DFT results

1. Cu3TeS [P21/m]: r²SCAN+rVV10 optical reflectivity R at 450 nm 29 %, optical reflectivity R at 550 nm 20 %, optical reflectivity R at 633 nm 17 %, optical reflectivity R at 650 nm 21 %